compound & space group & case & method & remark & result \\
\hline
NbWTi2O8 & Imm2, #44 & +2% uniaxial deformation along [010], cell otherwise fixed & PET-MAD-S 1.6 (machine-learned potential) & - & E$_{strained}$ − E$_{unstrained}$ 6.316 meV/atom; uniaxial stress σ (positive in tension) 8.999 GPa \\
ordered Ga$_{0.6}$Al$_{0.4}$N & R3m & -0.75% biaxial strain in the (0001) plane & PET-OMat-S (machine-learned potential) & - & E$_{strained}$ − E$_{unstrained}$ 1.752 meV/atom; direction-averaged in-plane stress σ$_{ip}$ (positive for tension) -3.352 GPa \\
ZrTiInN & P$\bar{6}$m2 & -1.5% biaxial strain in the (0001) plane & MACE-MPA-0 (machine-learned potential) & - & E$_{strained}$ − E$_{unstrained}$ 5.365 meV/atom; direction-averaged in-plane stress σ$_{ip}$ (positive for tension) -3.693 GPa \\
smithsonite (ZnCO$_{3}$) & - & +0.5% uniaxial strain along [1-100] & GGA-PBEsol & - & E$_{strained}$ − E$_{unstrained}$ 0.111 meV/atom; uniaxial stress σ (positive in tension) 0.944 GPa \\
Heusler MnFe2Al & Fm-3m & +2.4% uniaxial strain along [110], other dimensions held & CHGNet 0.3.0 (machine-learned potential) & not the ground state & E$_{strained}$ − E$_{unstrained}$ 4.654 meV/atom; uniaxial stress σ (positive in tension) 4.915 GPa \\
Sn$_{3}$PO$_{4}$F$_{3}$ & R3 & +1.6% uniaxial strain along [1-100], other dimensions held & GGA-PBE & - & E$_{strained}$ − E$_{unstrained}$ -0.070 meV/atom; uniaxial stress σ (positive in tension) 0.342 GPa \\
α-ZrSi & Pnma & -3% biaxial strain in the (001) plane & PET-OMat-S (machine-learned potential) & - & E$_{strained}$ − E$_{unstrained}$ 31.40 meV/atom; direction-averaged in-plane stress σ$_{ip}$ (positive for tension) -9.950 GPa \\
Sn$_{2}$Ge$_{3}$Si$_{7}$ & Cm & +3% uniaxial strain along [001] & PET-MAD-S 1.6 (machine-learned potential) & - & E$_{strained}$ − E$_{unstrained}$ 9.042 meV/atom; uniaxial stress σ (positive in tension) 4.109 GPa \\
Cu2O & Pn-3m & +4.5% uniaxial strain along [110] & GGA-PBE & - & E$_{strained}$ − E$_{unstrained}$ 1.772 meV/atom; uniaxial stress σ (positive in tension) 1.034 GPa \\
MgZn$_{2}$O$_{3}$ & Cmc2$_{1}$ & +0.8% uniaxial strain along [010] & rigid-ion Morse (force field) & - & E$_{strained}$ − E$_{unstrained}$ 0.224 meV/atom; uniaxial stress σ (positive in tension) 0.773 GPa \\
ordered InP$_{0.25}$As$_{0.75}$ & P$\bar{4}$3m & +1.6% uniaxial strain along [111], other dimensions held & GGA-PBEsol & - & E$_{strained}$ − E$_{unstrained}$ 2.169 meV/atom; uniaxial stress σ (positive in tension) 1.630 GPa \\
W$_{2}$Mo$_{2}$Ge$_{3}$Si$_{5}$ & Pm & +3% uniaxial strain along [010] & GGA-PBEsol & - & E$_{strained}$ − E$_{unstrained}$ 15.45 meV/atom; uniaxial stress σ (positive in tension) 11.67 GPa \\
ZrAsBr & - & 2D form, +4% biaxial strain in its plane & GGA-PBE & - & E$_{strained}$ − E$_{unstrained}$ 23.27 meV/atom; average in-plane stress (tensile positive) 2.084 N/m \\
CoNiGeSi & Pmc21 & -4.5% uniaxial strain along [100], other dimensions held & MACE-MPA-0 (machine-learned potential) & - & E$_{strained}$ − E$_{unstrained}$ 16.20 meV/atom; uniaxial stress σ (positive in tension) -9.507 GPa \\
Cu$_{3}$In$_{2}$AlO$_{6}$ & C2/m & +2% uniaxial strain along [100] & CHGNet 0.3.0 (machine-learned potential) & - & E$_{strained}$ − E$_{unstrained}$ 2.859 meV/atom; uniaxial stress σ (positive in tension) 3.798 GPa \\
Ba3Ti2SnO9 & P4/mmm & +2.4% biaxial strain in the (100) plane, other dimensions held & SevenNet-l3i5 (machine-learned potential) & - & E$_{strained}$ − E$_{unstrained}$ 16.64 meV/atom; direction-averaged in-plane stress σ$_{ip}$ (positive for tension) 7.658 GPa \\
ordered In$_{0.75}$Al$_{0.25}$Sb & Pmm2 & +1.5% biaxial strain in the (100) plane & SevenNet-0 (machine-learned potential) & - & E$_{strained}$ − E$_{unstrained}$ 2.711 meV/atom; direction-averaged in-plane stress σ$_{ip}$ (positive for tension) 0.825 GPa \\
Mg2ZnO3 & Immm & +4.5% biaxial strain in the (001) plane & GGA-PBEsol & - & E$_{strained}$ − E$_{unstrained}$ 38.94 meV/atom; direction-averaged in-plane stress σ$_{ip}$ (positive for tension) 14.07 GPa \\
Nb$_{5}$P$_{6}$ & P6$_{3}$/mcm & +0.75% biaxial strain in the (0001) plane & PET-MAD-S 1.6 (machine-learned potential) & - & E$_{strained}$ − E$_{unstrained}$ 1.135 meV/atom; direction-averaged in-plane stress σ$_{ip}$ (positive for tension) 1.455 GPa \\
kesterite-type Cu$_{2}$ZnSnSe$_{4}$ & - & -1% uniaxial strain along [110] & PET-OMAD-S (machine-learned potential) & - & E$_{strained}$ − E$_{unstrained}$ 0.502 meV/atom; uniaxial stress σ (positive in tension) -0.693 GPa \\
AuO$_{2}$ & Cmcm & +3% biaxial strain in the (001) plane & DFT-LDA & doubtful: it relaxed to a cell whose proportions differ from the given one's by over 8% & E$_{strained}$ − E$_{unstrained}$ 16.82 meV/atom; direction-averaged in-plane stress σ$_{ip}$ (positive for tension) 7.263 GPa \\
NbWCN & Pmm2 & -3% biaxial strain in the (010) plane & PET-OMat-S (machine-learned potential) & - & E$_{strained}$ − E$_{unstrained}$ 51.19 meV/atom; direction-averaged in-plane stress σ$_{ip}$ (positive for tension) -25.86 GPa \\
β-Ag$_{2}$Te & P2$_{1}$/c & -1.5% biaxial strain in the (010) plane & MACE-MPA-0 (machine-learned potential) & - & E$_{strained}$ − E$_{unstrained}$ 2.771 meV/atom; direction-averaged in-plane stress σ$_{ip}$ (positive for tension) -1.286 GPa \\
hcp Ir & P6$_{3}$/mmc & +3% biaxial strain in the (11-20) plane & MEAM (force field) & - & E$_{strained}$ − E$_{unstrained}$ 56.94 meV/atom; direction-averaged in-plane stress σ$_{ip}$ (positive for tension) 20.43 GPa \\
Si$_{2}$GeO$_{6}$ & C222 & +1% biaxial strain in the (010) plane & PBE+D3(BJ) & - & E$_{strained}$ − E$_{unstrained}$ 1.546 meV/atom; direction-averaged in-plane stress σ$_{ip}$ (positive for tension) 1.705 GPa \\
RbFeCl3 & P63/mmc & +1% biaxial strain in the (0001) plane & MACE-MPA-0 (machine-learned potential) & - & E$_{strained}$ − E$_{unstrained}$ 0.530 meV/atom; direction-averaged in-plane stress σ$_{ip}$ (positive for tension) 0.303 GPa \\
MgSn$_{3}$Zn$_{2}$O$_{6}$ & Pm & -1.5% biaxial strain in the (001) plane, other dimensions held & PBE+D3(BJ) & - & E$_{strained}$ − E$_{unstrained}$ 3.147 meV/atom; direction-averaged in-plane stress σ$_{ip}$ (positive for tension) -1.978 GPa \\
AgTaO3 & Pm-3m & +4.5% biaxial strain in the (001) plane & PET-OMat-S (machine-learned potential) & - & E$_{strained}$ − E$_{unstrained}$ 63.72 meV/atom; direction-averaged in-plane stress σ$_{ip}$ (positive for tension) 16.12 GPa \\
NaCl-type InSb & - & +1.5% biaxial strain in the (001) plane & r2SCAN meta-GGA & doubtful & E$_{strained}$ − E$_{unstrained}$ 4.632 meV/atom \\
sinoite (Si$_{2}$N$_{2}$O) & - & -1.5% biaxial strain in the (010) plane & PET-OMat-S+D3(BJ) (machine-learned potential) & - & E$_{strained}$ − E$_{unstrained}$ 5.246 meV/atom; direction-averaged in-plane stress σ$_{ip}$ (positive for tension) -4.687 GPa \\
MgZnSi2O6 & R3 & +1.5% biaxial strain in the (10-10) plane, other dimensions held & MACE-MPA-0 (machine-learned potential) & - & E$_{strained}$ − E$_{unstrained}$ 4.938 meV/atom; direction-averaged in-plane stress σ$_{ip}$ (positive for tension) 5.479 GPa \\
Ga4AlAs5 & Imm2 & +2.25% uniaxial strain along [010] & SevenNet-0 (machine-learned potential) & - & E$_{strained}$ − E$_{unstrained}$ 2.790 meV/atom; uniaxial stress σ (positive in tension) 1.658 GPa \\